First-principles data

Within vdW-DF-C09, Ga$_{2}$Cu$_{6}$Ti$_{3}$Ta (Cm) is found to have a density of states within about 0.4 eV of the Fermi level of 0.980 states/eV per atom, a spin polarisation near the Fermi level of 0.72 % and a largest spin moment on one atom of 0.591 μB.